Simulation summary

- low quartz (SiO₂), Al-H pair (Al_Si–Hᵢ), spin magnetic moments of 0 and 1 μB in charge states 0 and -1, respectively: DD-r2SCAN (remark: one charge is never the lowest (negative U)) acceptor level (0/-) above E_v 8.93 eV, acceptor level (0/-) below E_c 1.65 eV
- reaction Ru(Me-amd)2(CO)2* → Ru(Me-amd)(CO)2* + Me-amd* on Ru(10-15) precovered with 23.6 B per nm², 1.69 nm² cell, Me-amd: N,N'-dimethylacetamidinate: RPBE//rev-vdW-DF2 (remark: the search may have missed a lower arrangement of the layer; the barrier may be too low, as DFT didn't follow the whole path) activation barrier relative to the adsorbed reactant 1.92 eV, reverse barrier referenced to the products adsorbed separately 5.43 eV, E_a,app (from the gas-phase reactant) 0.51 eV
- atomic Si adsorbed on Al/Cu-terminated θ-CuAl2(101): rev-vdW-DF2 q_Bader(ads) -1.30 e, adsorption-induced work function change at a coverage of one adsorbate per 1.41 nm² -0.04 eV, wavenumber of the stiffest harmonic adsorbate mode 269 cm-1
- amorphous In-Ga-Zn-O (In:Ga:Zn = 3:2:1), Ga atom (neighbours O at 1.82, 1.83 and 1.90 Å; H at 1.57 Å; nearest metal In at 3.19 Å; 1.57 Å from the defect) at an O vacancy holding one H (charge -1; as H on metal; the missing O was bonded to 1 In and 2 Ga; nearest metals Ga at 1.8 Å, In at 2.4 Å, Ga at 2.8 Å, In at 3.4 Å and Ga at 3.5 Å): LAK ΔSCF on r2SCAN geometries (remark: not checked against measurements; a learned potential made the glass; it may ionize in a larger cell; metals trap two of the electrons, and in HSE06 such forms are almost never as stable as charge +1; without the cell's charged background, about 0.2 eV higher per unit of positive charge) Ga 2p core-level shift (CLS) from the mean Ga binding energy in the pristine film -0.35 eV
- clean β-Mo₂N(001) surface, etch step CCl4(g) → CCl3 (on 2 Mo) + Cl (on 2 Mo), where the CCl3 is held only through its Cl, with no bond from its C to the surface (CCl4 breaking its C-Cl bond), surface unit cell of 1.44 nm²: RPBE//r2SCAN+rVV10 (remark: not checked against measurements; a far lower form of the product probably exists; its electronic state is in doubt; r2SCAN+rVV10's magnetism here may be an artefact; the surface is metastable, as it has a lower form) reaction energy relative to the separated reactants -1.54 eV
- NbN [P6̄m2], substitutional In on the Nb site (In_Nb): r2SCAN meta-GGA In Bader charge 1.20 e, μ(In) 0 μB, defect relaxation volume 4.0 Å3, minimum In-N distance 2.35 angstrom, minimum In-Nb distance 2.89 angstrom
- As dangling bond (back-bonded to two Ga and one In) near the Al₂O₃/In₀.₅Ga₀.₅As(110) interface, 1.1 Å into the In0.5Ga0.5As from interface 2, the lower (110) face of In0.5Ga0.5As against Al2O3, total charge 0, reaction: As-H + H2O → As-OH + H2: r2SCAN meta-GGA (remark: one path at one site in one model; an end point may not be fully relaxed; the path dips below its start; not checked against measurements) E_IS − [E(neutral passivated site) + E(H₂O, gas)] -0.27 eV
- bare CoSi2(111), ending in a Si-Co-Si trilayer, ordered monolayer of the amine C12H27N (R-NH2 → RNH2*, R = dodecyl), grafting density 5.47 molecules/nm², 2 per simulation cell: BEEF-vdW on rev-vdW-DF2 geometries (remark: this kind of calculation missed its lab check; such changes were mostly too negative; not every molecule is bonded to the surface) work function difference (coated minus uncoated) -2.70 eV